Calculated properties

We ran HSE06 on the point defect Mg$_{\mathrm{Si}}$ in 4H-silicon carbide (on the 2a site with 4 C neighbours at a mean 1.88 Å) and found that its minimum Mg–C interatomic distance in charge state +1 is 2.11 Å, its Mg off-site displacement, q = +1 is 0.05 Å, its minimum Mg–C interatomic distance in charge state 0 is 2.04 Å, its Mg off-site displacement, q = 0 is 0.07 Å, its minimum Mg–C interatomic distance in charge state -1 is 2.06 Å and its Mg off-site displacement, q = -1 is 0.05 Å.